Calculated properties

compound & case & theory & remark & result \\
\hline
bare Ir(111) & band of the antisymmetric deformation of CH3 bonded to Ir (2 modes per cell) at the reacting site before the step Me* + H* → CH4 (earlier: CH4 dissociates at a bond to H), 1.0 nm² cell & rev-vdW-DF2 & not checked against measurements & surface-normal component of the infrared intensity per cell 0.0 km/mol \\
β-Si3N4(0001) with 6.0 NH2 and 6.0 NH per nm² & band of the antisymmetric Si-N stretch of NH2 bonded to two Si (mixed with the bend of NH bonded to two Si; 2 modes per cell) at the reacting site after the step N-MoF5* + N2H4 → N-MoF4(NHNH2)* + HF (earlier: MoF6 binds at N-H and loses F as HF; one surface proton had also moved), 1.5 nm² cell & GGA-PBEsol & not checked against measurements; the product may have lower forms; less sure, as it couples to atoms that were held; rough, from few k-points & I$_{IR}$ per cell (in-plane, x + y) 280 km/mol \\
clean (0001) surface of ruthenium & band of the Ru-Ti stretch of Ti bonded to three Cl and Ru (mixed with the Ti-Cl stretch of Cl bonded to two Ru and Ti; one mode per cell) at the reacting site after the step TiCl4 → TiCl3* + Cl*, 1.0 nm² cell & GGA-PBEsol & not checked against measurements; the product may have lower forms & surface-normal component of the infrared intensity per cell 0.1 km/mol \\
α-cristobalite SiO2(101) with 4.9 single silanols per nm² & band of the O-H stretch of weakly hydrogen-bonded OH bonded to Si (the lower in wavenumber of 2 such; one mode per cell) at the reacting site before the step O-H* + Hf(MeCp)2Me(OMe) → O-Hf(MeCp)2(OMe)* + CH4, 1.6 nm² cell & r²SCAN+rVV10 & not checked against measurements & surface-normal component of the infrared intensity per cell 18 km/mol \\
otherwise hydrogen-passivated Si$_{0.25}$Ge$_{0.75}$(001)-2×1 surface & band of the antisymmetric Ge-H stretch of GeH3 bonded to Si (4 modes per cell) at the reacting site after the step Ge2H6(g) → GeH3* + GeH3* (at the two atoms of one dimer (bare Si and bare Si)), 2.5 nm² cell & r²SCAN+rVV10 & not checked against measurements; the product may have lower forms & surface-normal component of the infrared intensity per cell 23 km/mol \\
H–Ge(100)(2×1) with one Ge–H bond per dimer atom & band of the rock of CH3 bonded to Si (mixed with the antisymmetric Si-C stretch of CH3 bonded to Si; the 2nd highest in wavenumber of 3 such; 2 modes per cell) at the reacting site after the step Ge-H* + SiMe3(NMe2) → Ge-SiMe3* + HNMe2, 1.3 nm² cell & r²SCAN+rVV10 & not checked against measurements; the product may have lower forms & surface-normal component of the infrared intensity per cell 1.3 km/mol \\
clean monoclinic HfO$_{2}$($\bar{1}$11) surface & band of the rock of CH3 bonded to Si (mixed with the antisymmetric Si-C stretch of CH3 bonded to Si; the 3rd highest in wavenumber of 3 such; one mode per cell) at the reacting site after the step SiMe2(NMe2)2 → SiMe2(NMe2)* + NMe2*, 1.3 nm² cell & GGA-PBEsol & not checked against measurements; the product may have lower forms & surface-normal component of the infrared intensity per cell 0.0 km/mol \\
amorphous InGaZnO$_{4}$ surface carrying 6.9 × 10¹⁴ OH/cm² & band of the symmetric Zr-O stretch of OH bonded to In and Zr (one mode per cell) at the reacting site after the step O-ZrCl3* + H2O → O-ZrCl2(OH)* + HCl (earlier: ZrCl4 binds at O-H and loses Cl as HCl), 1.2 nm² cell & rev-vdW-DF2 & not checked against measurements; one small patch, and a learned potential made the glass; other bonds also changed, which the equation doesn't show; the product may have lower forms; less sure, as it couples to atoms that were held & surface-normal component of the infrared intensity per cell 4.2 km/mol \\
bare beta-Ga$_{2}$O$_{3}$ (010) & band of the antisymmetric C-H stretch of CH3 bonded to Si (4 modes per cell) at the reacting site after the step SiMe3(NMe2) → SiMe3* + NMe2*, 1.4 nm² cell & r²SCAN+rVV10 & not checked against measurements; the product may have lower forms & surface-normal component of the infrared intensity per cell 21 km/mol \\
OH-terminated α-Al$_{2}$O$_{3}$(1$\bar{1}$02) with 4.1 terminal OH nm⁻² and 4.1 bridging OH nm⁻² & band of the O-H stretch of hydrogen-bonded OH bonded to three Al (3 modes per cell) at the reacting site before the step O-H* + SiMe3(NMe2) → O-SiMe3* + HNMe2, 1.2 nm² cell & GGA-PBEsol & not checked against measurements & surface-normal component of the infrared intensity per cell 530 km/mol \\
(2×1)-reconstructed Si$_{0.5}$Ge$_{0.5}$(100) surface with each dimer atom capped by a single H & band of the antisymmetric Hf-N stretch of N bonded to two C and Hf (mixed with the rock of CH3 bonded to N; symmetric N-C stretch of CH3 bonded to N; 2 modes per cell) at the reacting site after the step Si-H* + Hf(NMe2)4 → Si-Hf(NMe2)3* + HNMe2, 1.2 nm² cell & rev-vdW-DF2 & not checked against measurements; one random arrangement of the alloy; the product may have lower forms & surface-normal component of the infrared intensity per cell 0.1 km/mol \\
bare silicon (001) surface with a 2×1 reconstruction & band of the scissor of GeH2 bonded to Ge (mixed with the scissor of GeH2 bonded to two Ge; one mode per cell) at the reacting site after the step Ge2H6(g) → Ge2H5* + H* (at the two atoms of one dimer (bare Ge and bare Ge)), 2.4 nm² cell & rev-vdW-DF2 & not checked against measurements; the product may have lower forms & surface-normal component of the infrared intensity per cell 0.0 km/mol \\
clean (111) surface of silver & band of the antisymmetric C-H stretch of CH3 bonded to N (4 modes per cell) at the reacting site after the step SiMe3(NMe2) → SiMe3* + NMe2*, 1.2 nm² cell & GGA-PBEsol & not checked against measurements; the product may have lower forms & surface-normal component of the infrared intensity per cell 52 km/mol \\
clean (111) surface of rhodium & band of the bend of NH bonded to N and two Rh (the lower in wavenumber of 2 such; one mode per cell) at the reacting site after the step N2H4 → NHNH2* + H* (N2H4 dissociates at a bond to H), 1.0 nm² cell & rev-vdW-DF2 & not checked against measurements; the product may have lower forms & surface-normal component of the infrared intensity per cell 0.0 km/mol \\
bare Cu(111) & band of the scissor of CH2 bonded to C and S (one mode per cell) at the reacting site after the step EtSH → SEt* + H* (EtSH dissociates at a bond to H), 0.9 nm² cell & GGA-PBEsol & not checked against measurements; the product may have lower forms & surface-normal component of the infrared intensity per cell 0.0 km/mol \\